Computed values

Y5Pt3 in P6_3/mcm / r2SCAN / unscreened Drude ħω_p 2.50 eV / lowest principal unscreened plasma frequency 2.02 eV / lowest-energy plasmon 11.50 eV / −ε′/ε″ (633 nm) 0.32 / solar absorptivity of the opaque material 41 % / VLT (10 nm film) 28 %
Zr3PtAl3Si2 in P-62m / r2SCAN / unscreened Drude ħω_p 3.17 eV / lowest principal unscreened plasma frequency 2.56 eV / lowest-energy plasmon 17.48 eV / solar absorptivity of the opaque material 46 % / VLT (10 nm film) 21 % / width of the hyperbolic frequency range 0.00 eV
Cu2Sb3 in R-3c / r2SCAN / unscreened Drude ħω_p 5.91 eV / lowest-energy plasmon 15.57 eV / −ε′/ε″ (633 nm) 1.3 / solar absorptivity of the opaque material 20 % / VLT (10 nm film) 17 % / width of the hyperbolic frequency range 0.00 eV
Y2NiPt4Ga3 in P-4m2 / r2SCAN / unscreened Drude ħω_p 3.88 eV / lowest principal unscreened plasma frequency 3.12 eV / lowest-energy plasmon 14.48 eV / −ε′/ε″ (633 nm) 0.37 / solar absorptivity of the opaque material 39 % / VLT (10 nm film) 29 %
Cu3SeS in P6_3mc / r2SCAN / unscreened Drude ħω_p 3.38 eV / lowest principal unscreened plasma frequency 3.10 eV / lowest-energy plasmon 1.71 eV / width of the transparency window above the plasmon 0.29 eV / solar absorptivity of the opaque material 58 % / VLT (10 nm film) 73 %
La5HgTe4 in I4/m / r2SCAN+rVV10 / unscreened Drude ħω_p 2.11 eV / lowest principal unscreened plasma frequency 2.02 eV / lowest-energy plasmon 10.76 eV / −ε′/ε″ (633 nm) 0.20 / solar absorptivity of the opaque material 56 % / VLT (10 nm film) 65 %
Sc2RuAg in P4/mmm / r2SCAN / unscreened Drude ħω_p 5.05 eV / lowest principal unscreened plasma frequency 4.19 eV / lowest-energy plasmon 11.61 eV / −ε′/ε″ (633 nm) 0.09 / solar absorptivity of the opaque material 43 % / VLT (10 nm film) 35 %
La3ZnAl2 in P4/mmm / r2SCAN / unscreened Drude ħω_p 3.26 eV / lowest principal unscreened plasma frequency 3.16 eV / lowest-energy plasmon 11.92 eV / −ε′/ε″ (633 nm) 0.07 / solar absorptivity of the opaque material 39 % / VLT (10 nm film) 17 %